compound & symmetry & case & functional & remark & result \\
\hline
amorphous oxide of In and Zn in the atomic ratio 2:1 & - & O atom (bonded to 3 In and 1 Zn; 3.15 Å from the defect) at an O vacancy (charge 0; the missing O was bonded to 3 In; nearest metals In at 1.6 Å, In at 2.0 Å, In at 2.1 Å, Zn at 3.6 Å and Zn at 3.6 Å) & r2SCAN & not checked against measurements; a learned potential made the glass; with the core hole its sign may differ & initial-state chemical shift of the O 1s binding energy from its mean in the defect-free film 0.27 eV; initial-state ΔBE(O 1s) vs. the same atom without the defect 0.18 eV \\
splitting of adsorbed cod into adsorbed cyclo[CCH$_{2}$CH$_{2}$CHCHCH$_{2}$CH$_{2}$CH] and adsorbed H on Rh(100) & - & cod: 1,5-cyclooctadiene & rev-vdW-DF2 & this method missed its lab check & activation energy from the adsorbed reactant 0.37 eV; transition-state energy relative to the gas-phase reactant -1.99 eV \\
rutile titania & No. 136 & hydrogen-hydrogen pair ($\mathrm{H_{i}}$–$\mathrm{H_{i}}$), charge 0, spin 1, about C1 symmetry, nucleus: Ti with 6 O at 1.99 to 2.04 Å, 7.49 Å from the atom with the most spin & HSE06 & - & net unpaired spin inside the atomic Voronoi polyhedron 0.711 electrons; spin-up minus spin-down s occupation in the atom's PAW sphere 0.006 electrons; l = 1 component of the spin population in the atom's PAW sphere 0.006 electrons; d-orbital spin population in the atom's PAW sphere 0.691 electrons \\
cubic Sc2O3 & Ia-3 & interstitial Ga, in the lowest form on its migration path & r2SCAN & not checked against measurements & relaxation volume at charge +3, Fermi level at the top of the valence band 8.7 Å³; defect relaxation volume in charge state +3 at E$_{F}$ = E$_{CBM}$ 12.7 Å³ \\
reaction Hf(HN(CH3)2)(N(CH3)2)Cp(NH)* → Hf(N(CH3)2)Cp(NH)* + HN(CH3)2* on Hf/N-terminated HfN(100) & - & - & rev-vdW-DF2 & this method puts whole depositions too far uphill & reaction energy with each species adsorbed separately -1.20 eV \\
aqueous-phase rupture of the Si–O linkage by the OH⁻ ion in tin silicate modeled as the cluster Si(OH)$_{3}$-OSn(OH)$_{3}$ & - & 3 additional explicit water molecules, 1 M etchant, associative mechanism & ωB97M-V/SMD//B3LYP-D4 & this method missed its lab check; includes the metal's uptake of water; the metal may hold too few waters; forms with a further bridge, which can be much lower, were left out & free energy of the pre-reaction complex with respect to the isolated reactants at 25 °C -102.9 kJ mol⁻¹; Gibbs free energy of the first transition state (Si-O bond formation and H transfer) relative to the separated reactants at 25 °C -30.7 kJ mol⁻¹; G(adduct intermediate) − G(separated reactants) at 25 °C -58.0 kJ mol⁻¹; ΔG(isolated reactants → transition state 2) for cleavage of the Si–O bond at 25 °C -48.4 kJ mol⁻¹; Gibbs free energy change from the separated reactants to the product complex at 25 °C -89.3 kJ mol⁻¹ \\
HCOOH* → CHOH* + O* on Ru(0001) at an hfac precoverage of 1.3 nm⁻² & - & 1.59 nm² cell, hfac: hexafluoroacetylacetonate & harmonic transition-state theory on rev-vdW-DF2 & this method missed its lab check on clean surfaces' barriers; any barrier to entering the layer is left out & log₁₀ of the reaction probability per gas-surface collision at 300 °C, without blocking by the layer -3.2 \\
amorphous oxide of In and Ga in the atomic ratio 2:1 & - & O atom (bonded to 1 In and 2 Ga; to 2 In and 2 Ga without the defect; 2.89 Å from the defect) at an O vacancy (charge 0; the missing O was bonded to 2 In and 1 Ga; nearest metals Ga at 1.5 Å, In at 1.9 Å, In at 2.4 Å, In at 3.2 Å and Ga at 3.3 Å) & r2SCAN & such values missed their lab check; a learned potential made the glass & NQCC C_Q for ¹⁷O 2.90 MHz; EFG tensor asymmetry 0.55 \\
hydroxylated α-cristobalite SiO$_{2}$(101) with 4.9 single silanols per nm² & - & reaction O-Sb(OEt)2* + H2S → O-Sb(OEt)(SH)* + EtOH (co-reactant's ligand exchange; following O-H* + Sb(OEt)3 → O-Sb(OEt)2* + EtOH; the grafted Sb is bonded to one O of the surface), lateral cell area of 1.63 nm² & rev-vdW-DF2//r2SCAN+rVV10 & not checked against measurements & adsorption energy before reaction (negative if bound) -0.38 eV; reaction energy after desorption of the gaseous product, relative to the separated reactants 0.01 eV; pre-desorption reaction energy, from separated reactants to adsorbed products -0.06 eV; desorption energy of the gaseous product 0.07 eV \\
diamond cubic Si & Fd-3m & Ag on Si's site, charge +1, spin 1, about Cs symmetry, nucleus: Si with 4 Si at 2.35 to 2.36 Å, 6.79 Å from the atom with the most spin, mean of 5 alike & PBEsol on HSE06 geometries & the ground state is unsure & net unpaired spin inside the atomic Voronoi polyhedron 0.031 electrons \\
homogeneous gas reaction B(CH$_{3}$)$_{3}$ + Br → B(CH$_{2}$)(CH$_{3}$)$_{2}$ + HBr (abstraction by Br) & - & - & PBE0-D3(BJ)//ωB97X-D3(BJ) & - & molar reaction enthalpy Δ$_{r}$H at T = 298 K 32.0 kJ mol⁻¹ \\
polar orthorhombic (Pca21) HfO2 with Eu on 18.8% of the cation sites and compensating vacancies on 4.69% of the O sites & - & stress-free, one quasi-random Hf26Eu6O61 cell & r2SCAN+rVV10 & not checked against measurements; the polar phase is strongly distorted; a more distorted form of the stress-free polar phase is lower & lattice constant a 5.233 Å; b 5.128 Å; c lattice parameter 5.154 Å \\
the reaction CH3CH(CH3)NH* → CH3CH(CH3)N* + H* on Co/Si-terminated CoSi2(110) & - & - & harmonic transition-state theory on r2SCAN+rVV10//rev-vdW-DF2 & the same calculation in rev-vdW-DF2 missed its lab check on barriers & lg(k$_{fwd}$/s⁻¹) at 200 °C 2.6; lg(k$_{fwd}$/s⁻¹) at 300 °C 4.4; lg(k$_{fwd}$/s⁻¹) at 400 °C 5.8; log10 of the backward rate constant in site⁻¹ s⁻¹ at 300 °C and unit coverages 3.5 \\
amorphous oxide with a metal composition of In:Ga:Zn = 3:2:1 & - & In atom (neighbours O at 2.00, 2.03, 2.11 and 2.14 Å; nearest metal In at 3.24 Å; 3.63 Å from the defect) at interstitial H (charge +1; as a hydroxyl; nearest metals Ga at 2.4 Å, Zn at 2.5 Å, Ga at 2.8 Å, Zn at 2.9 Å and Ga at 3.1 Å) & LAK on r2SCAN geometries & such values missed their lab check, which had only other elements; a learned potential made the glass; the sign means little, as η is near 1 & nuclear quadrupole interaction constant C_Q(¹¹⁵In) 403 MHz; EFG tensor asymmetry 0.99 \\
hydroxylated β-Ga2O3(010), with 5.8 terminal OH and 5.8 bridging OH per nm² & - & reaction O-In(acac)2* + H2O → O-In(OH)(acac)* + Hacac (co-reactant's ligand exchange; following O-H* + In(acac)3 → O-In(acac)2* + Hacac; the grafted In is bonded to one O and two OH of the surface), 1.37 nm² cell & transition-state theory on r2SCAN+rVV10 & this method missed its lab check on barriers; a higher saddle may lie on the way; a lower path may exist; the barrier may be largely the molecule's release from another site; the reference surface relaxed to a lower form & common logarithm of the barrier-crossing frequency per free site, in s⁻¹, from the gas at 1 Torr and 200 °C -5.1; common logarithm of the barrier-crossing frequency per free site, in s⁻¹, from the gas at 1 Torr and 300 °C -3.9; common logarithm of the barrier-crossing frequency per free site, in s⁻¹, from the gas at 1 Torr and 400 °C -3.1; log k (base 10, s⁻¹) referenced to the adsorbed state, T = 100 °C -8.4; log k (base 10, s⁻¹) referenced to the adsorbed state, T = 200 °C -3.9; log k (base 10, s⁻¹) referenced to the adsorbed state, T = 300 °C -0.9 \\
amorphous Al2O3 with 7.2 F per nm² & - & Al atom (bonded to O and 2 C, and to F of the surface) of intact adsorbed AlMe2(OiPr), coverage 0.90 per nm² & HSE06 ΔSCF on r2SCAN+rVV10 geometries & its lab check passed, but had no case like this; one small patch, and a learned potential made the glass; the surface is metastable, as it has a lower form; a bond of the surface opens & Al 2p3/2 core-level shift with respect to the substrate line -1.35 eV \\
Ge(001)-2x1:H & - & reaction Ge2H6(g) + H* → GeH3* + GeH4(g) (exchange with a surface group; the molecule's Ge atom gives one of its own H atoms to the leaving group, and takes the surface's) at a surface Sn atom next to Ge, lateral cell area of 2.56 nm² & ωB97M-V//r2SCAN+rVV10 & not checked against measurements; the path's product lies well above the lowest & reaction energy after desorption of the gaseous product, relative to the separated reactants 0.87 eV; pre-desorption reaction energy, from separated reactants to adsorbed products 0.65 eV; desorption energy of the gaseous product 0.22 eV \\
OH/NH-terminated β-Si$_{3}$N$_{4}$(0001) (6.0 OH/nm², 6.0 NH/nm²) & - & etch step (*N)2(*NH)Si(OH) + HF(g) + NH3(g) → (*N)2(*NH)SiF + H2O(g) + NH3(g) (HF replacing OH, with NH3 as the proton's relay), 1.50 nm² slab model & transition-state theory on RPBE//r2SCAN+rVV10 & r2SCAN+rVV10 missed its lab check on barriers; a higher saddle may lie on the way; a lower path may exist; a proton is already shared or passed in the adsorbed state; the saddle covers only a later part of the step; the surface is metastable, as it has a lower form & decadic logarithm of the barrier-crossing rate constant in s⁻¹ from the adsorbed state at 25 °C -13.7; decadic logarithm of the barrier-crossing rate constant in s⁻¹ from the adsorbed state at 250 °C -2.4; decadic logarithm of the barrier-crossing rate constant in s⁻¹ from the adsorbed state at 600 °C 3.7 \\
hydroxylated monoclinic ZrO2(-111), with 4.5 bridging OH per nm² & - & reaction O-H* + Zr(OtBu)4 → O-Zr(OtBu)3* + tBuOH (first ligand exchange), 1.33 nm² cell & transition-state theory on rev-vdW-DF2//r2SCAN+rVV10 & r2SCAN+rVV10 missed its lab check on barriers; the products lie above the transition state & decadic logarithm of the unimolecular rate constant (s⁻¹) for reaction of the adsorbed complex at 100 °C 3.1; decadic logarithm of the unimolecular rate constant (s⁻¹) for reaction of the adsorbed complex at 200 °C 5.1; decadic logarithm of the unimolecular rate constant (s⁻¹) for reaction of the adsorbed complex at 300 °C 6.4; decadic logarithm of the unimolecular rate constant (s⁻¹) for reaction of the adsorbed complex at 400 °C 7.3 \\
Zr(C2H5)Cp2Cl adsorbed on Al-terminated D023-ZrAl3(110) & - & - & rev-vdW-DF2 & this method missed its lab check & formation energy relative to Zr(s), CH$_{4}$(g), HCl(g) and H$_{2}$(g) 8.50 eV \\
gaseous B(AsH3) & - & name: (arsine)boron & binary-encounter-Bethe (BEB) theory on G0W0 levels//ωB97X-D3(BJ) & not checked against measurements & total electron ionization cross section at 8 eV 0.217 Å²; total electron ionization cross section at 10 eV 0.829 Å²; total electron ionization cross section at 12 eV 1.59 Å²; total electron ionization cross section at 15 eV 2.70 Å²; total electron ionization cross section at 20 eV 4.75 Å²; total electron ionization cross section at 30 eV 7.13 Å² \\
WSi2 & I4/mmm & Rh migration by the vacancy mechanism, on Si's site, paired with a vacancy of Si & PBEsol on r2SCAN geometries & not checked against measurements; an upper bound; activation energies built on it missed their lab check & migration barrier within the (001) plane 0.79 eV; E$_{m}$ (3D), upper bound 2.88 eV; energy of the highest solute–vacancy exchange transition state above the lowest-energy solute–vacancy pair 0.25 eV \\
amorphous oxide of Ga and Zn in the atomic ratio 5:1 & - & Ga atom (neighbours O at 1.89, 1.90, 1.97 and 2.01 Å; H at 1.62 Å; nearest metal Ga at 2.97 Å; 1.62 Å from the defect) at an O vacancy holding two H (charge 0; as two H on metals; the missing O was bonded to 3 Ga; nearest metals Ga at 1.7 Å, Ga at 1.9 Å, Ga at 2.0 Å, Ga at 3.2 Å and Zn at 3.2 Å) & HSE06 ΔSCF on r2SCAN geometries & not checked against measurements; a learned potential made the glass; includes a lasting rearrangement of the glass & Ga 2p binding energy relative to the average for gallium in the defect-free film -0.34 eV \\
clean RuAl(110) & - & ordered monolayer of the phosphonic acid C11H23O3P (R-PO(OH)2 → RPO3H* + ½ H2, R = undec-10-enyl), coverage 3.19 molecules nm⁻², 2 per surface cell & rev-vdW-DF2 & this kind of calculation missed its lab check; r2SCAN+rVV10's magnetism here may be an artefact; such changes were mostly too negative & work function shift ΔΦ on coating -1.24 eV \\
freestanding HfO$_{2}$ membrane with (001) faces and 6 cation layers, derived from the antipolar orthorhombic Pbca polymorph & - & bare surfaces, (hkl) referred to 10.0 × 5.2 × 5.0 Å, 1 Si-for-Hf substitution per 52 Å² cell, dopants in the second cation layer & one-shot HSE06 on r2SCAN+rVV10 orbitals and geometries & not checked against measurements; includes a lasting rearrangement of the host & Si substitution energy referenced to α-cristobalite (taken up) and monoclinic HfO$_{2}$ (given off) 0.891 eV per Si \\
gaseous TaCl5(SMe2) & - & name: pentachloro(dimethyl sulfide)tantalum & binary-encounter-Bethe (BEB) theory on G0W0 levels//ωB97X-D3(BJ) & not checked against measurements & total electron ionization cross section at 12 eV 0.828 Å²; total electron ionization cross section at 15 eV 4.86 Å²; total electron ionization cross section at 20 eV 12.8 Å²; total electron ionization cross section at 30 eV 23.1 Å²; total electron ionization cross section at 50 eV 30.9 Å²; total electron ionization cross section at 70 eV 32.0 Å² \\
interstitial Rh in amorphous In$_{2}$O$_{3}$ & - & q = -1 e, Fermi level in mid-gap, arithmetic mean over the global-minimum sites of the cells & r2SCAN+rVV10 on r2SCAN geometries & not checked against measurements; a learned potential made the glass & E$_{sol}$ (ref. bulk Rh) 1.66 eV; solution energy (atomic Rh reference) -4.13 eV \\
CH$_{2}$CHCH* → C$_{2}$H$_{2}$* + CH$_{2}$* on Al-terminated NiAl(100) & - & - & harmonic transition-state theory on optB88-vdW//rev-vdW-DF2 & the same calculation in rev-vdW-DF2 missed its lab check on barriers & lg(k$_{fwd}$/s⁻¹) at 200 °C 0.7; lg(k$_{fwd}$/s⁻¹) at 300 °C 3.0; lg(k$_{fwd}$/s⁻¹) at 400 °C 4.5; log10 of the backward rate constant in site⁻¹ s⁻¹ at 300 °C and unit coverages -1.9 \\
amorphous oxide with a metal composition of In:Ga:Zn = 2:1:3 & - & In atom (neighbours O at 2.10, 2.16, 2.19 and 2.20 Å; H at 1.80 Å; nearest metal Zn at 3.10 Å; 1.8 Å from the defect) at an O vacancy with one H 3.7 Å away (charge +1; as H on metal; the missing O was bonded to 3 In and 2 Zn; the metals nearest to the vacant site are Zn at 2.2 Å, In at 2.2 Å, In at 2.3 Å, In at 2.5 Å and Zn at 2.5 Å) & LAK ΔSCF on r2SCAN geometries & not checked against measurements; a learned potential made the glass; without the cell's charged background, about 0.2 eV higher per unit of positive charge & In 3d binding energy relative to the average for indium in the defect-free film -0.01 eV \\
Ni3Al & Pm-3m & randomly placed Al vacancies, 5.8 per 100 lattice sites, or 23% of the Al sites, begun with parallel moments & PBEsol & - & typical nearest-neighbor distance d(Al–Al) 3.44 Å; typical interatomic distance from aluminum to the closest nickel atom 2.44 Å; typical nearest-neighbor distance d(Ni–Ni) 2.42 Å \\
the gas-phase protolysis Ru(OH)2Cl2 + H2O → Ru(OH)3Cl + HCl & - & - & r2SCAN-D4//ωB97X-D3(BJ) & the same calculation in ωB97M-V missed its lab check on activation energies; the saddle lies below the separated products & enthalpy barrier at 298 K with respect to the free reactants on the singlet potential energy surface -23.0 kJ mol⁻¹ \\
amorphous In-Ga-Zn oxide (In:Ga:Zn = 2:1:1) & - & O atom (bonded to 3 In and 1 Zn at 2.07 to 2.20 Å), defect-free, quenched sample 8 & r2SCAN with semicore states & such values missed their lab check; a learned potential made the glass & NQCC C_Q for ¹⁷O -1.83 MHz \\